GGA-PBEsol predicts that TaNbN2 [P-6m2] (biaxially strained by +1.5% in the (0001) plane) has a density of states within about 0.2 eV of the Fermi level of 0.204 states/eV per atom, a mean Fermi velocity of 4.806 10⁵ m/s, an energy relative to the unstrained cell of 10.98 meV/atom and a mean in-plane stress, positive in tension of 11.01 GPa.

GGA-PBE gives Na2NbOsO6 [R-3] a density of states within about 0.2 eV of the Fermi level of 0.415 states/eV per atom.

GGA-PBE predicts that Sn3Ge7 [R3m] (+2.25% biaxial strain in the (0001) plane, other dimensions held) has a density of states within about 0.2 eV of the Fermi level of 0.129 states/eV per atom, an energy relative to the unstrained cell of 9.203 meV/atom and a mean in-plane stress, positive in tension of 2.360 GPa.

LDA (VWN) gives MnFePtNi [Pmmm] a density of states within about 0.2 eV of the Fermi level of 1.254 states/eV per atom, a spin polarisation near the Fermi level of -21.72 % and a largest spin moment on one atom of 3.163 μB.